- baddeleyite-type HfO$_2$, (Ta$_\text{Hf}$ + Al$_\text{Hf}$) complex, charge +1, spin 1/2, about C1 symmetry, nucleus: Hf with 7 O at 2.03 to 2.31 Å, 2.31 Å from the atom with the most spin: HSE06 hybrid DFT (remark: a lower, rearranged state exists; the isotropic part lacks core polarization) hafnium-177 hyperfine interaction tensor eigenvalue closest to zero -13.1 MHz, intermediate-magnitude principal value of the ¹⁷⁷Hf hyperfine tensor -13.6 MHz, largest-magnitude principal value of the ¹⁷⁷Hf hyperfine tensor -15.7 MHz
- low-density amorphous structure of InGaZnO$_4$ at 5.24 grams per cubic centimetre, O vacancy holding one H (charge 0; as H on metal; the missing O was bonded to 2 Ga and 1 Zn; nearest metals Ga at 1.7 Å, Zn at 2.0 Å, Ga at 2.3 Å, Zn at 3.0 Å and Zn at 3.4 Å): HSE06 hybrid DFT (remark: not checked against measurements; a learned potential made the glass; it may ionize in a larger cell) E(q) − [E(q+1) + E(q−1)]/2 (positive means charge state q is never stable) 0.91 eV
- the aqueous equilibrium [Pt(OH)4(H2O)2] + C2H3N3 ⇌ [Pt(C2H3N3)(OH)4(H2O)] + H2O, ligand, in any protonation state: 1,2,4-triazole: ωB97M-V/SMD//B3LYP-D4 with 12 explicit outer waters (remark: not checked against measurements, and ωB97M-V/SMD's mean absolute error on binding constants is 2.5 log units) log K value for the reaction at 25 °C 9.1, Δ$_r$G⦵(25 °C) -51.9 kJ mol⁻¹
- Mo(110) (clean), band of the antisymmetric deformation of CH3 bonded to three Mo (the higher in wavenumber of 2 such; one mode per cell) at the reacting site before the step Me* → CH2* + H* (earlier: Me is adsorbed alone), 1.1 nm² cell: GGA-PBEsol (remark: not checked against measurements) IR intensity per cell with the field normal to the surface 0.0 km/mol